Computed values

1. (101) tetragonal Ni₂Pd₄CuAu surface [#123]: r²SCAN work function Φ 4.75 eV
2. (211) Heusler Co₂VSi surface: r²SCAN work function Φ 4.30 eV
3. (101) orthorhombic CaAgBi surface [#62]: r²SCAN+rVV10 work function Φ 3.14 eV
4. Fe6CoRhPt [P-3m1], (0001) surface: r²SCAN work function Φ 3.82 eV
5. (11-20) trigonal Sc₂Au₄ZnAl surface [#164]: r²SCAN work function Φ 4.37 eV
6. PtAlO2 [R-3m], (01-12) surface: r²SCAN work function Φ 4.76 eV
7. (10-11) hexagonal Mn₂B₅ surface [#194], NSP calculation: GGA-PBEsol work function Φ 5.04 eV
8. CoTe [P63/mmc], (10-11) surface: r²SCAN work function Φ 4.89 eV
9. NaSrNi2Ti8N12 [C2/m], (71-1) surface: r²SCAN work function Φ 3.07 eV
10. (101) monoclinic HfTiMnNiSi₂ surface [#11]: r²SCAN+rVV10 work function Φ 3.72 eV
11. (110) cubic TiMnFeGa surface [#216]: r²SCAN+rVV10 work function Φ 4.50 eV
12. (010) orthorhombic Zr₄O surface [#64]: r²SCAN work function Φ 3.50 eV